Ca2PF (Pmmn, #59) by DFT-r2SCAN => hole effective mass along the a axis 0.17 m_e, hole effective mass along the b axis 1.9 m_e
Cs2Sn(IO3)6 (R-3, #148) by DFT-r2SCAN => energy above hull (E_hull) 0.0 meV per atom, atomisation energy per atom 3.08 eV/atom, mass density 5.05 g/cm^3, E_form (SOC) -0.719 eV/atom
SrCo4B4 (P42/n) by DFT-r2SCAN => shear modulus 116 GPa, elastic modulus (E) 291 GPa, Poisson ratio 0.26, mass density 6.45 g/cm^3, bulk modulus under hydrostatic loading 197 GPa, universal anisotropic index 0.28
Y5AlBi2 (Pbam, #55) by r²SCAN+rVV10 => 4d-projected local density of states at the Fermi level per eV per yttrium atom 0.71, 3p-projected local density of states at the Fermi level per eV per aluminum atom 0.18, 6s-projected local density of states at the Fermi level per eV per bismuth atom 0.004, 6p-projected local density of states at the Fermi level per eV per bismuth atom 0.050
MnGa2Br4Cl4 (C2/m, #12) by r²SCAN+U+rVV10 => hole effective mass at 27 degrees from the direction perpendicular to the ab plane 8.7 m_e, hole effective mass along [10−1] 21 m_e, hole effective mass along the b axis 41 m_e
Ag2AuSn (I-4m2, #119) by DFT-r2SCAN => avg. Bader charge (Ag) 0.04 e, avg. Bader charge (Au) -0.58 e, avg. Bader charge (Sn) 0.49 e
BaGa2Sb2 (R-3m) by r²SCAN+rVV10 => solar absorptance αs (opaque) 56 %, luminous transmittance of a 10 nm thick film 27 %, hyperbolic window width 0.00 eV, interband ε2 averaged over 800–2500 nm 4.4
Sc5NiPd2 (Pbam, #55) by DFT-r2SCAN => avg. Bader charge (Sc) 1.41 e, avg. Bader charge (Ni) -2.45 e, avg. Bader charge (Pd) -2.29 e